DFT results

formula & space group & theory & remark & energy of mixing from EuAu5 and EuAg5 in the P6/mmm structure [meV/atom] \\
\hline
orthorhombic EuAg4Au & Cmmm, no. 65 & r2SCAN & doubtful: it includes the strain energy of another functional's geometry & -18.99 \\
hexagonal EuAg2Au3 & P6/mmm, no. 191 & r2SCAN & doubtful: it includes the strain energy of another functional's geometry & -17.82 \\